{"compound": "transition state 1 in the aqueous-phase Zn–Se scission of the ZnSe model cluster Zn(OH)(H2O)2-SeH by HCl", "system": "3 further explicit waters, etchant at 1 mol/L, its parts already together, a path on which the metal first binds the new group; at this point: Zn-Cl forms", "method": "ωB97M-V/SMD//B3LYP-D4", "Wiberg bond index of the Zn–Se bond to the leaving group": 0.41, "IAO-derived charge of the zinc center [e]": 1.45, "IAO charge q(Se) of the leaving atom [e]": -0.78, "WBI of the forming Zn–Cl bond": 0.05}